DFT results

We ran hybrid DFT (HSE06) on Zn2Ir3 (R-3m) and found that its N(E) within ~0.4 eV of E_F is 0.391 states/eV per atom.

We ran PET-OMat-S (machine-learned potential) on a neutral Zn vacancy in RhAuCuZn (F-43m) (32-atom cell, from the pure elements) and found that its formation energy E_f is 1.78 eV.

We ran hybrid DFT (HSE06) on the neutral selenium self-interstitial in AuK3Se2 (R-3c) (relative to the pure elements, supercell of 24 atoms) and found that its formation energy E_f is 0.46 eV.

When V8Nb3Zr (P3m1) is calculated with MVS, the N(E) within ~0.4 eV of E_F is 1.240 states/eV per atom.

We ran WC on a (110) film of AlOs (about 11 Å thick, with iridium in place of the outermost osmium) and found that its N(E) within ~0.2 eV of E_F is 0.666 states/eV per atom.

When tantalum replacing niobium (11-fold site) in Nb5Si3 (Fmmm) (substituted fraction x = 1/20) is calculated with r2SCAN+SOC (remark: doubtful: it includes the strain energy of another functional's geometry), the substitution energy is 0.13 eV.

When a neutral oxygen monovacancy (next to 1 Ru) in GaRuSr4O8 (Cmmm) (28-atom supercell) is calculated with DFT-PBEsol (remark: not the ground state), the net μ_spin per cell is 6 Bohr magnetons and the largest on-site spin moment is 1.668 Bohr magnetons.

We ran DFT (r2SCAN) on a (10-10) slab of PdNbSi (P-62m) (9.2 Å thick film) and found that its γ_surf is 2.10 J/m2.